| crystal | space group | case | theory | remark | surface energy γ [J/m^2] |
|---|---|---|---|---|---|
| CrB2 (chromium diboride) | R-3m | (11-20) surface plane, 4.3 Å thick film | DFT (PBEsol) | - | 3.66 |
| LiVSi2O6 pyroxene | - | (110) surface plane, 12.5 Å thick film | CHGNet 0.3.0 (machine-learned potential) | - | 0.50 |
| MgHg4SeTe4 | Imm2 | (010) surface plane, 4.6 Å thick film | DFT-LDA | doubtful: it includes the strain energy of another functional's geometry | 0.33 |
| Ca2Pd2Ga | C2/c | (100) surface plane, 19.1 Å thick film | HSE06 hybrid DFT | doubtful: it includes the strain energy of another functional's geometry | 0.89 |
| ordered PbS0.5Se0.5 | I41/amd | (110) surface plane, 10.6 Å thick film | optB88-vdW | doubtful: it includes the strain energy of another functional's geometry | 0.64 |
| Sr2CdTeO6 | C2/m | (010) surface, 11.5 Å film | mBEEF | doubtful: it includes the strain energy of another functional's geometry | 1.04 |
| Sc3RhAu2 | P4/mmm | (101) surface, 9.4 Å film | HSE12s+SOC | doubtful: it includes the strain energy of another functional's geometry | 1.61 |
| LaRhGe | I41md | (110) surface plane, 4.6 Å thick film | BEEF-vdW | doubtful: it includes the strain energy of another functional's geometry | 1.02 |
| Ca5ZnO6 | C2/m | (010) surface plane, 5.0 Å thick film | SevenNet-0 (machine-learned potential) | - | 1.44 |
| TlPS3 | Immm | (110) surface, 5.1 Å film | HSE06 hybrid DFT | - | 0.03 |
| NiAu5In4 | C2/m | (010) surface plane, 8.0 Å thick film | MACE-MPA-0 (machine-learned potential) | - | 0.60 |
| BaCaSb | P4/nmm | (100) surface plane, 12.3 Å thick film | HSE12s | doubtful: it includes the strain energy of another functional's geometry | 0.36 |
| CuBO2 | I-42d | (110) surface plane, 12.2 Å thick film | r2SCAN meta-GGA | - | 0.53 |
| Pt4Cu3 | I4/mmm | (100) surface plane, 6.8 Å thick film | MEAM (force field) | - | 1.72 |
| Mg5Pd | P4/mmm | (101) surface plane, 12.4 Å thick film | HSE06 hybrid DFT | doubtful: it includes the strain energy of another functional's geometry | 0.85 |
| TiNb4C4 | I4/m | (001) surface plane, 8.9 Å thick film | HSE12s | doubtful: it includes the strain energy of another functional's geometry | 1.95 |